First-principles data

| formula | space group | system | method | remark | result |
|---|---|---|---|---|---|
| BaZn$_2$O$_3$ | Cmcm | (001) surface plane | DFT (r2SCAN) | may be polar | surface energy 2.08 J/m² |
| PbZn31O16S16 | C2 | - | r²SCANh | - | ΔH$_f$ -1.25 eV atom⁻¹ |
| LaGaO3 | Pm-3m | - | DFT (r2SCAN) | - | shear modulus 116 GPa; Young's modulus of elasticity 291 GPa |
| B2 IrAl | Pm$\bar{3}$m | (110) surface plane | DFT (r2SCAN) | - | work function φ 5.10 eV |